r2SCAN+rVV10 gives a cluster of 4 In atoms on adsorbate-free Ge(100) in the p(2×2) buckled-dimer reconstruction (prior to any reaction with the substrate) (remark: this method missed its lab check; may include a change of the surface itself) a relative energy of the upright or heaped isomer with respect to the flat-lying isomer of 1.37 eV.
RPBE gives a 5-atom Mn cluster on Ag(111) (unreacted with the surface) (remark: the same calculation in r2SCAN+rVV10 missed its lab check) a relative energy of the upright or heaped isomer with respect to the flat-lying isomer of 0.07 eV.
DFT (PBEsol) gives Pd6 cluster on freestanding monolayer MoS2 with one in 16 top S atoms missing (prior to any reaction with the substrate) (remark: the same calculation in r2SCAN+rVV10 missed its lab check; the flat form isn't level) a relative energy of the upright or heaped isomer with respect to the flat-lying isomer of -0.31 eV.
r2SCAN+rVV10 gives Pd_5 on clean NiAl(110) (prior to any reaction with the substrate) (remark: this method missed its lab check) a relative energy of the upright or heaped isomer with respect to the flat-lying isomer of 1.25 eV.
r2SCAN+rVV10 gives In_6 on clean distorted-cubic TaN(100) (prior to any reaction with the substrate) (remark: this method missed its lab check; the slab's magnetism may be an artefact; a soft, vacancy-free slab, unlike the real crystal) a relative energy of the upright or heaped isomer with respect to the flat-lying isomer of 0.56 eV.
r2SCAN+rVV10 predicts that an adsorbed Sb6 cluster on fully H-capped 4H-SiC(0001) (one Si–H bond per top-layer Si) (prior to any reaction with the substrate) (remark: this method missed its lab check; the flat form isn't level) has a relative energy of the upright or heaped isomer with respect to the flat-lying isomer of -1.93 eV.
rev-vdW-DF2 predicts that Ag_4 cluster supported on a MoSe2 monolayer (prior to any reaction with the substrate) (remark: the same calculation in r2SCAN+rVV10 missed its lab check) has a relative energy of the upright or heaped isomer with respect to the flat-lying isomer of -0.13 eV.
DFT (PBEsol) gives a 2-atom Ni cluster on monolayer MoTe2 (unreacted with the surface) (remark: the same calculation in r2SCAN+rVV10 missed its lab check; an atom lies within the surface; rests on an intact structure that is metastable against reacting with the surface; the flat form isn't level) a relative energy of the upright or heaped isomer with respect to the flat-lying isomer of -0.08 eV.
HSE06+D3(BJ)//r2SCAN+rVV10 gives a 2-atom Au cluster on hydroxylated monoclinic HfO2(-111), with 2.3 terminal OH and 2.3 bridging OH per nm² (prior to any reaction with the substrate) (remark: the same calculation in r2SCAN+rVV10 missed its lab check) a relative energy of the upright or heaped isomer with respect to the flat-lying isomer of 0.59 eV.
RPBE predicts that Sb_2 on clean TaC(100) (prior to any reaction with the substrate) (remark: the same calculation in r2SCAN+rVV10 missed its lab check; the flat form may be barely stable, or a saddle) has a relative energy of the upright or heaped isomer with respect to the flat-lying isomer of 1.14 eV.
DFT (PBEsol) predicts that Ru_2 on clean monoclinic WO3(001) (prior to any reaction with the substrate) (remark: the same calculation in r2SCAN+rVV10 missed its lab check; an atom lies within the surface; may include a change of the surface itself) has a relative energy of the upright or heaped isomer with respect to the flat-lying isomer of 1.14 eV.
r2SCAN+rVV10 predicts that a supported Au4 cluster on low-cristobalite SiO2(101) covered with OSiMe3 at 2.4 groups/nm² and OH at 2.4 groups/nm² (prior to any reaction with the substrate) (remark: this method missed its lab check; may include a change of the surface itself; an atom lies within the surface; the flat form isn't level) has a relative energy of the upright or heaped isomer with respect to the flat-lying isomer of 0.06 eV.
DFT (PBEsol) predicts that Sb_6 on clean InP(110) (prior to any reaction with the substrate) (remark: the same calculation in r2SCAN+rVV10 missed its lab check) has a relative energy of the upright or heaped isomer with respect to the flat-lying isomer of -0.48 eV.
DFT (PBEsol) gives Sn_4 cluster adsorbed on Rh(111) (prior to any reaction with the substrate) (remark: the same calculation in r2SCAN+rVV10 missed its lab check) a relative energy of the upright or heaped isomer with respect to the flat-lying isomer of 1.88 eV.
HSE06+D3(BJ)//r2SCAN+rVV10 gives a 2-atom Mn cluster on monolayer 1T-HfS2 (unreacted with the surface) (remark: the same calculation in r2SCAN+rVV10 missed its lab check; the program warned about an electronic state) a relative energy of the upright or heaped isomer with respect to the flat-lying isomer of 0.58 eV.
DFT (PBEsol) predicts that a 3-atom Ta nanocluster on a bare rutile TiO2(110) support (prior to any reaction with the substrate) (remark: the same calculation in r2SCAN+rVV10 missed its lab check; rests on an intact structure that is metastable against reacting with the surface; depends on the slab's thickness) has a relative energy of the upright or heaped isomer with respect to the flat-lying isomer of 1.31 eV.